We ran an independent-particle absorption spectrum (r²SCAN, shifted to HSE06's gap) on CuAu-ordered AlGaAs2 and found that its theoretical absorption onset offset E_onset − E_g is 0.11 eV, its optical anisotropy Δn (589 nm) is 0.020 and its refractive index n (λ = 589 nm) is 3.45.

When NbO(AsO4) (Pnma) is calculated with r2SCAN, the D_calc is 3.72 g/cm^3, the energy relative to competing phases is 10 meV/atom and the cohesive energy is 5.46 eV/atom.

When Zn3BeS4 (R3m) is calculated with HSE06, the theoretical E_g is 3.75 eV.

We ran Boltzmann equation in r²SCAN on strontium scandium fluoride (SrSc2F8) (C2/m) and found that its off-diagonal share of the lattice thermal conductivity at 300 K from r2SCAN Boltzmann transport is 24.00 %, its κ_ph anisotropy ratio (max/min, 300 K, r2SCAN-BTE) is 1.45, its smallest principal value of the lattice thermal conductivity tensor at 300 K from the Boltzmann transport equation with r²SCAN is 2.69 W/m·K, its r2SCAN BTE mode-averaged phonon linewidth normalized by frequency at 300 K is 4.20 % and its average lattice thermal conductivity at 300 K (r2SCAN) is 3.11 W/m·K.

When B20 RuGe is calculated with Boltzmann equation in the hybrid HSE06, the off-diagonal share of the lattice thermal conductivity at 300 K in an HSE06 BTE calculation is 1.30 %, the lattice thermal conductivity anisotropy ratio κ_max/κ_min at 300 K (BTE, HSE06) is 1.00, the phonon thermal conductivity κ_ph in the direction where it is lowest, from the Boltzmann equation with HSE06 at 300 K is 11.69 W/m·K, the phonon ⟨Γ/ω⟩ at 300 K (HSE06, BTE) is 0.53 % and the average lattice thermal conductivity at 300 K (HSE06) is 11.7 W/m·K.

We ran r2SCAN on Ta2Cu intermetallic (I4/mmm) and found that its principal plasma energy ratio ħω_p,mid/ħω_p,max is 0.99, its solar absorptance of a flat surface is 39 %, its daylight transmittance at a film thickness of 200 nm is 0.00 %, its Q_LSP (−ε′/ε″) at 555 nm is 0.02, its reflectance at 555 nm is 54 % and its difference in reflectivity between polarization directions at a wavelength of 555 nm is 4 points.

We ran r2SCAN on Sr2K3SbO6 (C2/m) and found that its formation energy is -2.17 eV/atom.

When calcium titanium ruthenium oxide (Ca2TiRuO6) (P21/c) is calculated with r2SCAN, the B_0 is 193 GPa.

We ran G0W0 from r²SCAN on GaSiO3 (P-31m) (start: r²SCAN) and found that its min. E_g^dir (G0W0, r2SCAN start) is 6.68 eV and its smallest vertical gap minus band gap by single-shot GW on r2SCAN orbitals is 0.00 eV.

We ran r2SCAN on inverse perovskite Sr3GeO (Pnma) and found that its D_calc is 4.53 g/cm^3, its energy relative to competing phases is -17 meV/atom and its cohesive energy is 4.02 eV/atom.

We ran r2SCAN on a (10-1) slab of Y6C2N (C2/m) and found that its surface energy γ is 1.31 J/m^2.

When TiGd4O4Se4 (C2/m) is calculated with r2SCAN (remark: the magnetic order is undecided), the magnetic moment per atom is 0.00 μB per atom.

When yttrium hafnium nitride (YHf2N2) (Immm) is calculated with r2SCAN, the magnetic moment per atom is 0.00 μB per atom.

We ran r2SCAN on potassium lithium titanium oxide (KLi3TiO4) (P-1) and found that its r²SCAN fraction of the positive part of CTE(300 K) compensated by modes with γ_i < 0 is 0.00 %, its direction-averaged CLTE at 300 K (full QHA with r2SCAN) is 20.1 ×10⁻⁶ K⁻¹ and its Young's modulus times the square of the r2SCAN mean linear thermal expansion coefficient at 300 K is 35.1 J/(m³ K²).

We ran r2SCAN on LaZnPO (P4/nmm) and found that its magnetic moment per atom is 0.00 μB per atom.

When NaZnAl intermetallic (Pnma) is calculated with PBEsol, the magnetic moment per atom is 0.00 μB per atom.

We ran Boltzmann equation in PET-OMat, on a structure that the potential relaxed and DFT didn't on manganese tungsten oxide (Mn3WO6) (R-3) (temperature: 300) and found that its mode-averaged relative phonon linewidth ⟨Γ/ω⟩ (MLFF + BTE, 300 K) is 5.57 %, its relative coherence contribution to the lattice thermal conductivity at 300 K (BTE, machine-learned potential) is 29.83 %, its four-phonon scattering rate normalized to the total rate for heat-carrying phonons at 300 K (BTE with MLP force constants) is 8.4 % and its κ-weighted median phonon MFP (MLIP, BTE, 300 K) is 12.4 nm.

When a (101) slab of magnesium aluminum telluride (MgAl2Te4) (I-4) is calculated with r2SCAN (remark: may be polar), the surface energy γ is 0.41 J/m^2.

We ran r2SCAN on strontium rhodium arsenide (SrRh3As2) (C2/m) and found that its current spin polarization (I_maj − I_min)/(I_maj + I_min) is 0.00 %, its ω_p,min over all directions is 1.38 eV, its largest plasma energy ħω_p along any direction is 3.06 eV, its resistivity–MFP product is 28.4 10⁻¹⁶ Ω m², its minimum ρλ over the transport axes is 16.3 10⁻¹⁶ Ω m² and its worst-axis ρλ product is 71.3 10⁻¹⁶ Ω m².

We ran r²SCAN+rVV10 on ScIn2Se4 (R-3m) and found that its plasma frequency ω_p along a is 2.35 eV, its plasma frequency along the b axis is 2.35 eV, its plasma energy along the c direction is 2.34 eV and its largest plasma energy ħω_p along any direction is 2.35 eV.

When the (121) surface of Zr5In4Al (P4/m) is calculated with r2SCAN, the work function is 4.14 eV.

When HgAg2GeSe2S2 (C2) is calculated with r²SCAN+rVV10, the modulus of rigidity (G) is 13 GPa and the Young's modulus is 35 GPa.

When BaAu2GeSe4 (C2221) (temperature: 300) is calculated with r²SCAN+rVV10, the c-axis κ_lat at 300 K from first-principles Boltzmann transport (r²SCAN) is 0.62 W/m·K.

When Sr2PtGa (Amm2) is calculated with rev-vdW-DF2, the D_calc is 6.42 g/cm^3, the energy relative to competing phases is 12 meV/atom and the density of states at the Fermi energy is 0.65 per eV per atom.

When lithium titanium nitride (LiTi3N4) (Cmmm) (double counting: following, bands: pbesol, kelvin: 600, wavelength: 5000) is calculated with PBEsol+DMFT at 600 K with no U on the anions, paramagnetic, from the conductivity under 0.5 eV, the plasma energy ħω_p from σ_1(ω) below 0.5 eV in dynamical mean-field theory is 4.20 eV.

We ran Boltzmann equation in r²SCAN+rVV10 on AlZnPSe (Pca21) (temperature: 300) and found that its Tr(κ_L)/3 at 300 K from DFT (r2SCAN) and the Boltzmann transport equation is 13.69 W/m·K, its smallest principal value of the lattice thermal conductivity tensor at 300 K from the Boltzmann transport equation with r²SCAN is 12.01 W/m·K, its κ_ph anisotropy ratio (max/min, 300 K, r2SCAN-BTE) is 1.36, its r2SCAN BTE mode-averaged phonon linewidth normalized by frequency at 300 K is 0.80 % and its off-diagonal share of the lattice thermal conductivity at 300 K from r2SCAN Boltzmann transport is 1.00 %.

We ran r2SCAN on chalcopyrite MgSiAs2 (I-42d) and found that its λ (r2SCAN, 0.1 holes/atom) is 0.77, its logarithmic average frequency of the Eliashberg function α²F(ω) from r2SCAN with 0.1 doped holes per atom is 11.1 meV, its superconducting T_c from an anisotropic r2SCAN calculation at a hole concentration of 0.1 per atom is 5.3 K and its r2SCAN superconducting transition temperature at a doping of 0.1 holes per atom is 4.8 K.

When Ca3SiO5 (phase not stated) is measured, the Young's modulus is 135 GPa. When Ca3SiO5 (P63mc) is calculated with r2SCAN, the modulus of rigidity (G) is 56 GPa and the Young's modulus is 142 GPa.

We ran HSE06 on magnesium cadmium oxide (Mg3CdO4) (Pmn21) and found that its theoretical minimum direct energy gap is 3.88 eV.

We ran r²SCAN+rVV10 on Y5CdTe4 (I4/m) and found that its formation energy is -1.32 eV/atom.

When a (112) slab of CaTa2Al4 intermetallic (I4/mmm) is calculated with r2SCAN, the surface energy γ is 1.71 J/m^2.

We ran r²SCAN+rVV10 on magnesium zinc telluride (MgZn4Te5) (I-4) (temperature: 300) and found that its c-axis κ_lat at 300 K from first-principles Boltzmann transport (r²SCAN) is 14.10 W/m·K.